Simulation summary

MACE-MPA-0 (machine-learned potential) gives VNbCN (Pm) a bulk modulus of 315 GPa.
PBE+SOC gives intermetallic InNb3 (Pm-3n) (remark: doubtful: the average over energy may be far from the value at the Fermi level itself, and can even change the other way) a density of states within about 0.4 eV of the Fermi level of 1.310 states/eV per atom.
PET-OMat-S (machine-learned potential) predicts that ordered NiSi0.25Ge0.75 (Pm) has a volume of 13.3 Å³/atom.
vdW-DF2 predicts that a nanosheet of CoBr2 (cobalt dibromide) (two layers, parallel, Br over Br) has a largest spin moment on one atom of 2.502 μB and a binding energy of the two layers of 0.183 J/m².
SevenNet-0 (machine-learned potential) gives Pb4C2SnGe (P3m1) (1 + 1 superlattice) a highest zone-centre vibration of the computed cell of 431.4 cm⁻¹.
r²SCAN+D3(BJ) predicts that a nanosheet of SnS2 (tin(IV) sulfide) (two layers, turned 180°, S over Sn) has a calculated band gap of 1.76 eV.
LDA gives a sheet of Bi2Te3 (two layers, parallel, Te over Te) a calculated band gap of 0.71 eV.
PET-OMat-S (machine-learned potential) predicts that TaVCN (Pmm2) (2 + 2 superlattice) has a bulk modulus of 309 GPa.
rev-vdW-DF2 gives a sheet of PbSe (two layers, parallel, Pb over Se) a binding energy of the two layers of 0.170 J/m².
PBEsol predicts that SnSb (tin antimonide) (P6/mmm) (1 + 1 superlattice) has a density of states within about 0.4 eV of the Fermi level of 0.537 states/eV per atom.
PBE gives TaTiCN (P3m1) a volume of 10.9 Å³/atom.
PBEsol predicts that Ti2HfSiS8 (Pmmm) (1 + 1 superlattice) has a volume of 19.3 Å³/atom.